gaseous SbMe2(OSiMe3), name: dimethyl(trimethylsiloxo)antimony
functional: ωB97X-D3(BJ)
zero-point energy: 5.139 eV